Ti4Pd2Pt3 [C2/m] was studied in r2SCAN, where its net magnetic moment equals 0.0 μB/atom. Within r2SCAN, Y₂Ni₁₆Zn [R3m, No. 160] is found to have a net magnetic moment of 0.4 μB/atom. Zn₂Fe₂OTe₃ [P4̄m2, No. 115] was studied in r2SCAN, where its net magnetic moment equals 0.0 μB/atom. RbK₂MoS₄ [C2, No. 5] was studied in r²SCAN+rVV10, where its net magnetic moment equals 0.1 μB/atom. Within r2SCAN, CeCoH₆ [R3̄m, No. 166] is found to have a net magnetic moment of 0.1 μB/atom. Within r2SCAN, kullerudite (nickel diselenide) is found to have a net magnetic moment of 0.0 μB/atom. Sc₃CrAl₃Ge₂ [P6̄2m, No. 189] was studied in r2SCAN, where its net magnetic moment equals 0.0 μB/atom. Within r2SCAN, Hf₃Zr₂Co₂ [C2/m, No. 12] is found to have a net magnetic moment of 0.2 μB/atom.